Compound	Space group	Method	net magnetic moment μ [Bohr magnetons per atom]
ZrTaOs2Si2	Pmn21, No. 31	r2SCAN	0.00
K2Ag2V2O7	C2/m, No. 12	r²SCAN+U	0.00
Na2Ag4SeS2	P3m1, No. 156	r2SCAN	0.00
KNa5O3	Imm2	HSE06	0.00